Computed values

At the r2SCAN on HSE06 geometries level, Fe on the Si site (Fe(Si)) in 4H-SiC (4H structure, Si h-site, defect charge -2, spin state S = 2, approximate point group Cs) (remark: sensitive to the k-mesh) shows a net unpaired spin on all carbon atoms combined of 0.45 electrons, a net unpaired spin on all iron atoms combined of 3.33 electrons and a net unpaired spin on all silicon atoms combined of 0.22 electrons.